Simulation summary

Q: What does r2SCAN give for tetragonal AgAl₂S₄ (P4̄2m) (ε_biax = +1% in the (001) plane)?
A: The V/N is 22.2 Å³/atom.

Q: What does HISS+SOC give for C6H14N2Te10 (P-1) (-1.6% uniaxial strain along [100])?
A: The calculated minimum vertical band gap is 1.644 eV.